DFT results

trigonal Ge5Si (#156); WC; atomic volume: 22.8 A^3/atom